According to r2SCAN meta-GGA, interstitial O in amorphous InGaZnO4 of low density (5.53 g/cm³) (at a site where it rests at charge 0 as a peroxide ion, with O bonded to Ga at 1.94 Å, In at 2.19 Å, and O bonded to Ga at 2.02 Å, In at 2.14 Å) (remark: a learned potential made the glass; not checked against measurements, and a related check on crystals missed; one site in one model) has a charge-state transition level (0/2−) referenced to the VBM of 0.29 eV. According to r2SCAN ΔSCF on r2SCAN+rVV10 geometries, a surface Pd atom (bonded to 9 Pd, and to 2 C of the adsorbate; 0.1 Å above the adsorbate-free surface's top heavy atom; one of 2 alike) beside intact adsorbed pyridine on bare Pd(111) (coverage 0.95 per nm²) (remark: its lab check passed, but had no case like this) has an EB(Pd 3d5/2) (EF = 0, calibrated to one experimental line) of 335.73 eV, a ΔBE(Pd 3d5/2) vs. the substrate peak of 0.65 eV, an initial-state contribution to the substrate-referenced palladium 3d5/2 binding-energy shift of 0.31 eV and a Pd 3d5/2 final-state shift vs. the substrate line of 0.34 eV. At the r2SCAN meta-GGA level, I(i) migration in hexagonal N1 Ta1 [P-6m2] (at rest I takes a site of N and pushes that atom out, at the highest saddle for diffusion within the (001) plane, I next to 4 N and 4 Ta, host N/Ta displaced off the lattice sites) (remark: rough, from a coarse k-mesh) shows a relaxation volume ΔV_rel of 34.3 Å3. At the HSE06 hybrid DFT level, Ta on Hf's site in HfO2 [Pca21] (charge 0, spin 1/2, about C1 symmetry, nucleus: O with 1 Ta at 2.13 Å and 3 Hf at 2.13 to 2.23 Å, 2.13 Å from the atom with the most spin) (remark: the electron may be partly the host's own) shows a ¹⁷O HFC principal value Aii (lowest in magnitude) of 4.67 MHz, an oxygen-17 hyperfine interaction tensor eigenvalue with the middle absolute value of 6.42 MHz, a ¹⁷O HFC principal value Aii (greatest in magnitude) of -8.08 MHz and a core-polarization contribution to the ¹⁷O isotropic hyperfine coupling constant of 1.90 MHz.